First-principles data

NiSi2 (#225), F at an interstitial site (F(i)), most stable site, F next to 8 Si and 6 Ni / r2SCAN / smallest ħω of the three localized F modes in a rigid host lattice: 26 meV / second-lowest of the three local vibrational mode energies of F (host atoms fixed): 26 meV / ħω_max of the three F modes (fixed host): 26 meV